First-principles data

At the r2SCAN meta-GGA level, VZn3 (space group P4/mmm) shows a density of 7.38 g cm⁻³, a signed distance to the hull of all other phases (positive above) of -17 meV atom⁻¹, a cohesion energy of 2.38 eV/atom and an electronic density of states at the Fermi level N(EF) of 0.40 per eV per atom.
At the r2SCAN meta-GGA level, monoclinic lithium manganese(III) oxide (space group C2/m) shows a density of 4.26 g cm⁻³, a signed distance to the hull of all other phases (positive above) of 8 meV atom⁻¹ and a cohesion energy of 4.81 eV/atom. Measurements on LiMnO2 (orthorhombic, Pmmn) find a density of 4.2 g/cm³.
According to r2SCAN meta-GGA, WNi3P2 (space group P21/m) has a density of 9.96 g cm⁻³, a cohesion energy of 5.20 eV/atom and an electronic density of states at the Fermi level N(EF) of 0.34 per eV per atom.
At the r2SCAN meta-GGA level, SrCa2N (space group Imma) shows a density of 2.54 g cm⁻³, a signed distance to the hull of all other phases (positive above) of 223 meV atom⁻¹ and a cohesion energy of 3.14 eV/atom.